Simulation summary

Ru(0001), with a quarter layer of O in hcp hollows (2×2), band of the C-H stretch of CH3 bonded to C (the higher in wavenumber of 2 such; one mode per cell) at the reacting site after the step ZnEt2 → ZnEt* + Et*, 1.0 nm² cell by rev-vdW-DF2 (remark: not checked against measurements; the product may have lower forms) => integrated IR absorption intensity per cell, polarised along the surface normal 2.5 km/mol
NH2/H-terminated AlN(10-10) (one NH2 on each top-layer Al, one H on each top-layer N), Cl atom (in Cl3Si; bonded to Si; Cl-Si 2.09 Å; one of 2 alike) of the adsorbed product of the step N-H* + SiCl4 → N-SiCl3* + HCl, areal coverage of 1.08 per square nanometer by r2SCAN ΔSCF on r2SCAN+rVV10 geometries (remark: not checked against measurements; the product may have lower forms) => Cl 2p3/2 core-electron binding energy shift (ΔCEBE) relative to Cl bound to Si in an isolated SiCl4 molecule -3.60 eV, ΔBE_initial(Cl 2p3/2) vs. Cl bonded to Si in SiCl4(g) -2.49 eV, screening contribution to the Cl 2p3/2 binding energy shift with respect to Cl bound to Si in gaseous SiCl4 -1.11 eV
Ti2CN (I41/amd), Sn migration by the interstitial mechanism, an ordered alloy by RPBE on r2SCAN geometries (remark: not checked against measurements) => migration energy in the (001) plane 2.69 eV, 3D migration barrier 2.88 eV, dissolution energy of Sn at the rate-limiting saddle point (reference: bulk tin) 14.56 eV
conversion of surface-bound HCOOH to surface-bound HCOO and one H adatom on Ir(111) with acac preadsorbed at an areal density of 1.9 nm⁻², 1.61 nm² cell, acac: acetylacetonate by rev-vdW-DF2 => length of the breaking O-H bond in the transition state 1.44 Å, absolute value of the transition-state imaginary frequency, frozen slab 323 cm⁻¹, net adsorbate charge at the transition state from Bader analysis -0.32 e, change in forward activation energy on including zero-point energy -0.16 eV
Ga-on-Hf substitutional defect near the amorphous HfO2/amorphous In3GaZn2O8 heterointerface, 6-coordinated site (all O) in amorphous HfO2, 1.2 Å away from interface 2 by HSE06 (remark: one site in one model; involves a charge at which the stack's own anions bond to each other; this method missed its lab check; includes rebonding) => mass-weighted structural difference between the equilibrium geometries in charge states +1 and -1 14.7 amu^½ Å
corundum (aluminum(III) oxide), complex of a substitutional yttrium impurity at the aluminum site and a substitutional gallium impurity at the aluminum site, charge -1, spin 1/2, about C1 symmetry, nucleus: O with 2 Al at 1.74 to 1.83 Å, 1 Ga at 2.04 Å and 1 Y at 2.20 Å, 2.04 Å from the atom with the most spin by HSE06 (remark: this charge is never the stable one) => spin-up minus spin-down p occupation in the atom's PAW sphere 0.091 electrons
4H-carborundum (P63mc), complex of a substitutional gallium impurity at the silicon site and a carbon-on-silicon antisite defect, 4H polytype, charge 0, spin 1/2, on the hexagonal site of Si and the quasi-cubic site of Si, about Cs symmetry, nucleus: Si with 4 C at 1.87 to 1.93 Å, 1.93 Å from the atom with the most spin, mean of 2 alike by r2SCAN on HSE06 geometries => net unpaired spin inside the atomic Voronoi polyhedron 0.003 electrons
uncoated MgO(100) substrate, ordered monolayer of the thiol C12H26S (R-SH → RS* + H*, R = dodecyl, H* on a surface anion), 2-molecule cell, 3.25 molecules/nm² by rev-vdW-DF2 (remark: not checked against measurements; protons moved, so the layer isn't quite the equation's product) => reaction energy per molecule relative to the uncoated surface and gas-phase molecules (negative = favorable) -1.47 eV, reaction energy per unit area relative to the uncoated surface and gas-phase molecules (negative = favorable) -4.8 eV/nm²
amorphous Ga-Zn oxide (Ga:Zn = 2:1), O atom (bonded to 2 Ga and 1 Zn at 1.84 to 1.96 Å) (the higher in coupling of 2 such), defect-free, quenched sample 8 by LAK on r2SCAN geometries (remark: such values missed their lab check; a learned potential made the glass) => ¹⁷O QCC (C_Q) 5.18 MHz
Co(N,N,N',N'-tetramethylethylenediamine)Cl2* + SiCl3* → Co(N,N,N',N'-tetramethylethylenediamine)Cl* + SiCl4* on Co/Si-terminated CoSi2(110), tmeda: tetramethylethylenediamine by harmonic transition-state theory on r2SCAN+rVV10//rev-vdW-DF2 (remark: the same calculation in rev-vdW-DF2 missed its lab check on barriers; a lower minimum lies just before the saddle; only an estimate, as no saddle converged; further bonds break past the saddle) => log10(k_f/s⁻¹) at 200 °C, per site at unit coverages 9.0, log10(k_f/s⁻¹) at 300 °C, per site at unit coverages 9.8, log10(k_f/s⁻¹) at 400 °C, per site at unit coverages 10.4
zircon-type hafnium(IV) silicate, complex of a vacancy on the oxygen sublattice and a silicon-on-hafnium antisite defect, charge -1, spin 1/2, about C1 symmetry, nucleus: O with 1 Si at 1.61 Å and 1 Hf at 2.16 Å, 2.38 Å from the atom with the most spin by HSE06 => spin-up minus spin-down p occupation in the atom's PAW sphere 0.041 electrons
N/Ag(111) with 4.6 N atoms nm⁻² adsorbed on the originally clean surface, surface area of 0.86 nm² per cell by r2SCAN+rVV10 (remark: a rebuilt layer, which a real surface needn't reach; from a provisional projection) => mean ICOHP for N-Ag pairs where the added N binds to 4 Ag -2.59 eV, ICOBI bond index of the N–Ag bonds, averaged over added N with Ag coordination number 4 0.39
hexagonal boron nitride, complex of a boron-on-nitrogen antisite defect and a boron-on-nitrogen antisite defect, at the measured lattice, charge +1, spin 1/2, about Cs symmetry, nucleus: B with 4 B at 1.56 to 1.81 Å, part of the defect and with the most spin, mean of 2 alike by HSE06 (remark: in a test radical the isotropic part was over 25% off the all-electron value) => isotropic ¹¹B hyperfine coupling constant 14.3 MHz, b(¹¹B) (A∥ = a + 2b) 14.6 MHz
rock salt ZnS with Ca on 50% of the cation sites, stress-free, one quasi-random Zn24Ca24S48 cell by r2SCAN+rVV10 => mean net Bader charge of Zn 1.01 e, mean net Bader charge of Ca 1.50 e, mean net Bader charge of S -1.25 e
vacuum-separated HfO2 (111) slab containing 3 cation planes and constructed from the non-centrosymmetric orthorhombic structure (space group Pca2_1), top and bottom surfaces each losing 4 O per 45 Å² cell and gaining 2 F per O lost, polar direction c by r2SCAN+rVV10 (remark: not checked against measurements; it may have no barrier to the lower form; only metastable) => average F–cation bond length for F coordinated by 2 cations in the film interior 2.14 Å, average net Bader charge of fluorine atoms bonded to 2 cations within the film -0.79 e
Re on Ti's site in amorphous Ti47N33O20, mean over sites by RPBE on r2SCAN geometries (remark: not checked against measurements; a learned potential made the glass) => substitutional formation energy referenced to bulk Re and bulk Ti 3.51 eV